According to DFT-PBEsol, Mg<sub>2</sub>AuAg (space group P4/mmm) (remark: without LO-TO splitting) has a top zone-centre optical mode of 265 1/cm. At the DFT-r2SCAN level, LaYO<sub>3</sub> (space group P3m1) (-1.5% isotropic strain within the (0001) plane) shows a lattice constant a of 3.744 Å, a lattice constant c of 6.094 Å, a crystal density of 6.192 g/cm³, an average nearest-neighbour interatomic distance of 2.320 Å, a shortest O–X distance (X in the first shell) of 2.213 Å and a maximum first-shell bond length around oxygen of 3.140 Å. According to DFT-PBEsol, Rh<sub>5</sub>Ni (space group P4/mmm) has a lowest zone-center optical phonon frequency (negative if imaginary) of 100.9 1/cm. According to DFT (LDA), TaRuNiCu (space group Pmmm) has a near-Fermi-level density of states (DOS, window half-width ≈ 0.2 eV) of 0.230 states/eV per atom and an average band velocity magnitude at E<sub>F</sub> of 3.700 10⁵ m/s. At the DFT-HSE06 level, NaBO<sub>2</sub> (space group I-42d) shows a computed E<sub>gap</sub> of 8.20 eV. At the DFT-HSE06 level, Ti<sub>2</sub>NbPt (space group Fm-3m) shows a near-Fermi-level density of states (DOS, window half-width ≈ 0.2 eV) of 1.001 states/eV per atom, an average band velocity magnitude at E<sub>F</sub> of 2.966 10⁵ m/s, a Voigt–Reuss–Hill shear modulus of 47.78 GPa, a Young's modulus E in the Hill approximation of 132.2 GPa, a stiffness matrix element C11 of 296.3 GPa and a stiffness matrix element C12 of 133.8 GPa. According to PBEsol+DMFT, O1-NiO<sub>2</sub> (space group P-3m1) (strained +4.5% in shear between [11-20] and [0001]) has a largest paramagnetic-state d-shell local moment at long times of 0.029 μB and a max. d-shell μ<sub>inst</sub> of 1.192 μB. At the DFT-r2SCAN level, Hg<sub>4</sub>Se<sub>3</sub>Te (space group Pmm2) (at the lattice parameters of Cd<sub>4</sub>Se<sub>3</sub>Te) shows an average nearest-neighbour interatomic distance of 2.680 Å and an average Hg-site bond length (4 nearest neighbors) of 2.703 Å.